Computed values

Compound & System & Method & Remark & Segregation energy from a substitutional site in bulk Rh (negative if bound) [eV] \\
\hline
sigma-5 (310)[001] symmetric tilt grain boundary in fcc Rh with W impurity & most open Rh substitutional site, solute coverage 1/0.91 nm⁻² & DFT-r2SCAN & this method missed its lab check & 0.47 \\